First-principles data

We ran rev-vdW-DF2 on MoOBr/Si-terminated Mo3Si(110) with an O precoverage of 8.9 nm⁻² (1.35 nm² surface supercell) (remark: the surface itself rearranges; the layer has a lower arrangement that the search missed) and found that its shortest bond from adsorbate Mo to surface Si is 2.39 Å, its shortest bond from adsorbate Mo to surface Mo is 2.74 Å, its shortest bond from adsorbate O to surface Si is 1.66 Å, its Mo-Br bond length within the adsorbate is 2.42 Å and its Mo-O bond length within the adsorbate is 1.92 Å.
We ran rev-vdW-DF2 on a Mo(PF3) surface species on tetragonal MoSi2(110) with Mo and Si in the outermost layer (remark: a ligand is bound by another atom than usual) and found that its shortest bond from adsorbate Mo to surface Si is 2.33 Å, its shortest bond from adsorbate Mo to surface Mo is 2.43 Å, its shortest bond from adsorbate P to surface Mo is 2.31 Å, its longest F-P bond length within the adsorbate is 1.68 Å and its Mo-F bond length within the adsorbate is 2.50 Å.